Computed values

HSE06 gives the (V$_{\mathrm{Zn}}$ + Ga$_{\mathrm{Zn}}$) complex in InGaZnO$_4$ (P2/m, #10) (Ga and Zn ordered in rows, charge 0, spin 1/2, about Cs symmetry, nucleus: In with 6 O at 2.14 to 2.22 Å, 3.98 Å from the atom with the most spin) (remark: this charge is never the stable one; the isotropic part lacks core polarization) a Fermi contact hyperfine parameter a of ¹¹⁵In of -13.6 MHz and a ¹¹⁵In anisotropic HF coupling A$_{aniso}$ (A∥ = A$_{iso}$ + 2A_aniso) of -0.24 MHz.
PBEsol on HSE06 geometries gives Ga on In's site next to a vacancy of In in bixbyite In2O3 (Ia-3) (charge 0, spin 1/2, on the In site with 6 O at a mean 2.19 Å and the In site with 6 O at a mean 2.19 Å, about C1 symmetry, nucleus: In with 6 O at 2.13 to 2.45 Å, 2.45 Å from the atom with the most spin) (remark: the isotropic part lacks core polarization) a Fermi contact hyperfine parameter a of ¹¹⁵In of -35.7 MHz and a ¹¹⁵In anisotropic HF coupling A$_{aniso}$ (A∥ = A$_{iso}$ + 2A_aniso) of 0.72 MHz.
HSE06 gives the (In$_{\mathrm{Si}}$ + In$_{\mathrm{Si}}$) complex in Si (charge -1, spin 1/2, about D3d symmetry, nucleus: In with 3 Si at 2.51 Å and 1 In at 2.78 Å, part of the defect and with the most spin, mean of 2 alike) (remark: the isotropic part lacks core polarization) a Fermi contact hyperfine parameter a of ¹¹⁵In of 60.8 MHz and a ¹¹⁵In anisotropic HF coupling A$_{aniso}$ (A∥ = A$_{iso}$ + 2A_aniso) of 137 MHz.
DD-PBE0 on HSE06 geometries gives the point defect O$_{\mathrm{P}}$ in InP (charge 0, spin 1/2, about Td symmetry, nucleus: In with 1 O at 2.31 Å and 3 P at 2.58 to 2.59 Å, 2.31 Å from the atom with the most spin, mean of 4 alike) (remark: the isotropic part lacks core polarization) a Fermi contact hyperfine parameter a of ¹¹⁵In of 779 MHz and a ¹¹⁵In anisotropic HF coupling A$_{aniso}$ (A∥ = A$_{iso}$ + 2A_aniso) of 24.3 MHz.